hexagonal ruthenium metal (P6₃/mmc), under uniaxial compression along [10-10], all other stress components relaxed by r2SCAN → interatomic distance of the Ru-Ru neighbours stretched most by the load at 0% strain in compression 2.704 Å, interatomic distance of the Ru-Ru neighbours stretched most by the load at 0.8% strain in compression 2.710 Å, interatomic distance of the Ru-Ru neighbours stretched most by the load at 2% strain in compression 2.720 Å, interatomic distance of the Ru-Ru neighbours stretched most by the load at 4% strain in compression 2.738 Å, interatomic distance of the Ru-Ru neighbours stretched most by the load at 6% strain in compression 2.761 Å, interatomic distance of the Ru-Ru neighbours stretched most by the load at 8% strain in compression 2.792 Å